Computed values

r2SCAN run on Zn3K2Po4 (space group P42/mcm), spin-paired calculation finished: ΔH_f = -0.6 eV/atom
r2SCAN run on SrZn2MoN4 (space group Pc) finished: D_calc = 5.45 g/cc, E_hull (compound itself excluded from the hull) = 43 meV/atom, cohesive energy of the solid = 4.26 eV/atom
r2SCAN run on TlPtFrSb2(1 3 0) slab (space group Cmcm) finished: surface energy per unit area = 0.1 J/m^2
r2SCAN run on HfRh (space group Cmcm), no spin finished: D_calc = 13.32 g/cc, cohesive energy of the solid = 6.80 eV/atom, DOS at E_F = 0.531 per eV per atom
r2SCAN+rVV10 run on V2IrO7 (space group Pnma) finished: D_calc = 6.59 g/cc, E_hull (compound itself excluded from the hull) = 23 meV/atom, cohesive energy of the solid = 5.77 eV/atom, DOS at E_F = 0.21 per eV per atom
r2SCAN run on kotoite (Mg3B2O6) finished: ΔH_f = -2.9 eV/atom
r2SCAN run on GaTlO3 (space group R-3) finished: incompressibility = 171 GPa
r2SCAN+rVV10 run on BiFrPo2 (space group R-3m) finished: ΔH_f = -0.5 eV/atom
r2SCAN+rVV10 run on InGe2As(0 0 1) slab (space group I-42d) finished: surface energy per unit area = 0.7 J/m^2
the RPA on formation and cohesion (on r2SCAN's orbitals) run on In7Te (space group Fm-3m) finished: RPA cohesive energy = 2.47 eV/atom, ΔE_f^RPA = -0.03 eV/atom
r2SCAN+U run on TiIrF5 (space group Cmmm) finished: cell volume per atom = 17 Å^3/atom
r2SCAN run on MnTc3Re3B3 (space group P63mc) finished: calculated band gap = 0.0 eV
r2SCAN run on Rh3ScO6 (space group R-3) finished: D_calc = 6.88 g/cc, E_hull (compound itself excluded from the hull) = 45 meV/atom, cohesive energy of the solid = 5.33 eV/atom
r2SCAN run on Ge3MoO9 (space group P1) finished: magnetic moment per atom = 0.0 μ_B/atom
the RPA on formation and cohesion (on r2SCAN's orbitals) run on Sr2N (space group R-3m) finished: RPA cohesive energy = 3.23 eV/atom, ΔE_f^RPA = -0.62 eV/atom
r2SCAN run on V3Co2Ru6Zn (space group P-3m1) finished: shear modulus = 111 GPa, E-modulus = 289 GPa
r2SCAN+rVV10 run on TiNiTe4 (space group P3m1) finished: ΔH_f = -0.5 eV/atom
r2SCAN+U run on MgVO2 (space group C2/m) finished: incompressibility = 176 GPa
r2SCAN run on SnZnCu (space group F-43m) finished: D_calc = 7.61 g/cc, E_hull (compound itself excluded from the hull) = 69 meV/atom, cohesive energy of the solid = 2.88 eV/atom, DOS at E_F = 0.30 per eV per atom
r2SCAN run on Al2Pd2Sm (space group P4/nmm) finished: D_calc = 7.37 g/cc, E_hull (compound itself excluded from the hull) = 11 meV/atom, DOS at E_F = 0.62 per eV per atom
r2SCAN+U run on Mg2Cd5FeSn4O16 (space group P2) finished: incompressibility = 142 GPa
r2SCAN run on Ag2Hf (space group I4/mmm) finished: cell volume per atom = 18 Å^3/atom
r2SCAN run on Ga2Os2Th2La (space group Immm) finished: incompressibility = 104 GPa
r2SCAN run on Cu2Mg2O3 (space group P2) finished: cell volume per atom = 11 Å^3/atom
diffusion Monte Carlo on cohesion (with LDA's fixed nodes) run on AlBe2LiP2Se (space group P63) finished: cohesive energy E_coh from diffusion quantum Monte Carlo = 3.72 eV/atom
r2SCAN run on MnB3 (space group C2/m) finished: shear modulus = 218 GPa, E-modulus = 510 GPa
r2SCAN run on Sc2Sr2O5 (space group Pmma) finished: D_calc = 4.41 g/cc, E_hull (compound itself excluded from the hull) = 89 meV/atom, cohesive energy of the solid = 6.28 eV/atom
spin-polarised G0W0@HSE06 (with r2SCAN+U's spin-orbit coupling added) run on MoInMgO4 (space group Imma), start: HSE06 finished: fundamental gap from one-shot GW on top of HSE06 including spin–orbit effects = 2.19 eV, energy separation between spin-up and spin-down conduction band minima from one-shot GW on HSE06 with spin-orbit interaction = 0.00 eV, offset of the lowest unoccupied d level above the conduction band edge from HSE06-based G₀W₀ including spin-orbit coupling = 1.92 eV
r2SCAN run on MgVBe2 (space group P21/m) finished: maximum local magnetic moment = 1.12 Bohr magnetons, saturation magnetization = 0.01 T, abs((N_↑ − N_↓)/(N_↑ + N_↓)) at E_F = 22 %
r2SCAN run on Be2GeON2 (space group P3m1) finished: ΔH_f = -1.3 eV/atom
a learned potential, on a structure that the potential relaxed and DFT didn't run on Al3Rh4LaSi (space group P4mm) finished: volume of the MLFF-optimized structure without DFT optimization = 15.74 Å^3/atom, MLIP formation energy (MLIP-relaxed structure, no DFT relaxation) = -1.031 eV/atom, ΔE_MLIP vs. competing phases (MLIP-relaxed, not DFT-relaxed) = 49 meV/atom
r2SCAN run on Sn2Zn3Pt2 (space group P63/mmc), spin-paired calculation finished: ΔH_f = -0.5 eV/atom